When OsTlF6 (space group R-3m) is calculated with DFT (r2SCAN), the distance to the next valence band of its spin is 0.00 eV.

We ran r2SCAN+U on MnSbF4 (space group I41/amd) and found that its distance to the next valence band of its spin is 1.77 eV.

When Ba2MnZrSe5 (space group Cmc21) is calculated with r2SCAN+rVV10, the distance to the next valence band of its spin is 0.00 eV.

When Pu3SeBr7 (space group P3m1) is calculated with r2SCAN+rVV10, the distance to the next valence band of its spin is 0.00 eV and the distance to the valence top of the other spin is 1.33 eV.

We ran r2SCAN+U on SnAl2FeO6 (space group P1) and found that its distance to the next valence band of its spin is 1.20 eV.

When Ga2CoF9 (space group C2/m) is calculated with r2SCAN+U, the distance to the next valence band of its spin is 0.38 eV.

When ReCs2Cl4F2 (space group C2/m) is calculated with r2SCAN+rVV10, the distance to the next valence band of its spin is 0.04 eV.

We ran r2SCAN+rVV10 on CmAt3 (space group R-3) and found that its distance to the next valence band of its spin is 0.00 eV.

We ran r2SCAN+rVV10 on PbInNpBr6 (space group P-31c) and found that its distance to the next valence band of its spin is 0.07 eV.

We ran r2SCAN+U+rVV10 on PbCoBr4 (space group Cmcm) and found that its distance to the next valence band of its spin is 0.00 eV.

We ran r2SCAN+U on SrMoAsO6 (space group P312) and found that its distance to the next valence band of its spin is 1.59 eV.

When MnCa3O4 (space group Pmmm) is calculated with r2SCAN+U, the distance to the next valence band of its spin is 0.24 eV.

When CuSbP2O8 (space group P21/m) is calculated with DFT (r2SCAN), the distance to the next valence band of its spin is 0.21 eV.

We ran r2SCAN+U+rVV10 on PbCd2MnCl8 (space group P2/m) and found that its distance to the next valence band of its spin is 0.16 eV.

We ran r2SCAN+U on Mn5Li5O12 (space group C2/m) and found that its distance to the next valence band of its spin is 0.06 eV.

When Co4LaSr3O12 (space group Pm) is calculated with r2SCAN+U, the distance to the next valence band of its spin is 0.06 eV.

We ran r2SCAN+rVV10 on K4Ac3PuS8 (space group R-3m) and found that its distance to the next valence band of its spin is 0.11 eV and its distance to the valence top of the other spin is 1.49 eV.

We ran DFT (r2SCAN) on RhCaF6 (space group P312) and found that its distance to the next valence band of its spin is 0.00 eV.

We ran r2SCAN+U on InAu2NiO6 (space group C2/c) and found that its distance to the next valence band of its spin is 0.00 eV.

We ran r2SCAN+rVV10 on PaAuTlTe3 (space group P21/m) and found that its distance to the next valence band of its spin is 0.00 eV.

When PuTl3K2O6 (space group C2/m) is calculated with DFT (r2SCAN), the distance to the next valence band of its spin is 0.23 eV.

When MnSr2O3F (space group P4/nmm) is calculated with r2SCAN+U, the distance to the next valence band of its spin is 0.00 eV.

When Ba4ZrRu3O12 (space group R-3m) is calculated with DFT (r2SCAN), the distance to the next valence band of its spin is 0.00 eV.

When MoNaRb2Cl6 (space group Fm-3m) is calculated with r2SCAN+U+rVV10, the distance to the next valence band of its spin is 0.14 eV.